{"compound": "In4PAsSb2", "space_group": "P3m1, No. 156", "system": "(11-20) facet, 8.8 Å thick layer", "method": "HSE06 hybrid DFT", "valence band maximum below the vacuum level [eV]": 5.23}
{"compound": "Pb5SnSeTe2S3", "space_group": "Pm, No. 6", "method": "PET-OMat-S (machine-learned potential)", "B_0 [GPa]": 28}
{"compound": "stannite-type ZnCu2SiTe4", "system": "Sc on the Zn site, 1 out of 5", "method": "r2SCAN meta-GGA", "length of lattice vector a [Å]": 6.035, "c [Å]": 11.87, "average bond length at the dopant site (4 nearest neighbors) [Å]": 2.810, "volumetric strain based on volume per atom [%]": 1.733}
{"compound": "Sc2PtSn", "space_group": "P4/mmm", "system": "(110) surface, 4.6 Å film", "method": "optPBE-vdW", "remark": "doubtful: it includes the strain energy of another functional's geometry", "surface energy σ [J m-2]": 1.02}